At the GGA-PBE level, the neutral Zn vacancy (VZn) in spinel ZnCo2S4 (28 atoms/cell) shows an average outward movement of the atoms coordinating the defect site of -0.006 Å and a greatest distance moved by any host atom of 0.036 Å.
At the GGA-PBEsol level, the neutral O vacancy (VO) (next to 1 Hf and 1 Ti) in ordered PbHf0.5Ti0.5O3 (No. 99) (30 atoms/cell) shows an average outward movement of the atoms coordinating the defect site of 0.082 Å and a greatest distance moved by any host atom of 0.244 Å.
At the r2SCAN meta-GGA level, a neutral W-on-Mo antisite defect (WMo) (site 3 of 3) in ordered W0.375Mo0.625N (No. 8) (32 atoms/cell) shows an average outward movement of the atoms coordinating the defect site of -0.015 Å and a greatest distance moved by any host atom of 0.021 Å.
According to r2SCAN meta-GGA, the neutral O vacancy (VO) (next to 1 Ge, 1 Si and 1 Sn) in ordered Sn0.5Si0.25Ge0.25O2 (No. 71) (24 atoms/cell) has an average outward movement of the atoms coordinating the defect site of -0.178 Å and a greatest distance moved by any host atom of 0.701 Å.
At the GGA-PBE level, the neutral O vacancy (VO) (next to 6 Mg) in MgCdZnO3 (No. 164) (48 atoms/cell) shows an average outward movement of the atoms coordinating the defect site of 0.100 Å and a greatest distance moved by any host atom of 0.101 Å.
According to DFT-LDA, the neutral As vacancy (VAs) (site 4 of 4) in ordered Al0.5Ga0.5As (No. 8) (36 atoms/cell) has an average outward movement of the atoms coordinating the defect site of -0.249 Å and a greatest distance moved by any host atom of 0.464 Å.
According to r2SCAN meta-GGA, a neutral As vacancy (site 6 of 6) in In7AlAs6Sb2 (Pm) (32-atom cell) has an average outward movement of the atoms coordinating the defect site of -0.113 Å and a greatest distance moved by any host atom of 0.654 Å.
At the GGA-PBEsol level, the neutral Ti vacancy (VTi) in CdTiPAs (No. 160) (biaxial ε_∥ = +1%, (0001) plane in the ordered lattice's basis, cell size 32 atoms) shows an average outward movement of the atoms coordinating the defect site of -0.619 Å and a greatest distance moved by any host atom of 1.985 Å.
At the GGA-PBEsol level, a neutral P-on-Mn antisite defect (PMn) in MnP (manganese phosphide) (No. 62) (32 atoms/cell) shows an average outward movement of the atoms coordinating the defect site of 0.131 Å and a greatest distance moved by any host atom of 0.263 Å.
According to GGA-PBEsol, the neutral Ga vacancy (VGa) (site 2 of 2) in ScGa2AlO6 (No. 146) (40 atoms/cell) has an average outward movement of the atoms coordinating the defect site of 0.188 Å and a greatest distance moved by any host atom of 0.230 Å.
At the GGA-PBEsol level, a neutral Ru vacancy in RuAl (R-3m) (under -1.5% of biaxial strain in the (111) plane, 32-atom cell) shows an average outward movement of the atoms coordinating the defect site of -0.006 Å and a greatest distance moved by any host atom of 0.021 Å.
According to GGA-PBE, the neutral O vacancy (VO) (site 2 of 4) in LuScTa2O8 (No. 5) (24 atoms/cell) has an average outward movement of the atoms coordinating the defect site of -0.016 Å and a greatest distance moved by any host atom of 0.101 Å.